DFT results

monoclinic Al₂CuS₃I (Cm, #8); HSE06; computed minimum direct energy gap 2.801 eV
RbSrSb (P63/mmc), on the lattice of KSrSb; LDA; Hill-averaged shear modulus GH 24.17 GPa; Young's modulus (Voigt–Reuss–Hill average) 59.37 GPa; C11 73.62 GPa; C12 28.08 GPa; C13 18.01 GPa
tetragonal W-Ru compound WRu₈ (I4/mmm, #139); PBEsol; lowest optical-branch frequency at the BZ center (negative for an imaginary mode) 123.1 cm^-1
orthorhombic GaCuSiSe₄ (Aem2, #39); r2SCAN; energy relative to the I4̄ ordering 42.10 meV/atom